Simulation summary

We ran r2SCAN+rVV10 for the defects, against the other code's G0W0 band edges on Ba2AuP (space group Fm-3m) and found that its Fermi-level limit for hole doping measured upward from the one-shot GW valence band top is 0.85 eV and its n-type dopability limit EC − EF (EC from one-shot GW) is -0.38 eV. When kyanite-type Al2GeO5 is calculated with r2SCAN for the defects, against the other code's G0W0 band edges, the Fermi-level limit for hole doping measured upward from the one-shot GW valence band top is 2.83 eV and the n-type dopability limit EC − EF (EC from one-shot GW) is 2.30 eV. When chalcopyrite BeGeN2 is calculated with r2SCAN for the defects, against the other code's G0W0 band edges, the Fermi-level limit for hole doping measured upward from the one-shot GW valence band top is 1.63 eV and the n-type dopability limit EC − EF (EC from one-shot GW) is 1.32 eV. We ran r2SCAN for the defects, against the other code's G0W0 band edges on NaAgSb2 (space group Pna21) and found that its Fermi-level limit for hole doping measured upward from the one-shot GW valence band top is 0.44 eV and its n-type dopability limit EC − EF (EC from one-shot GW) is -0.31 eV.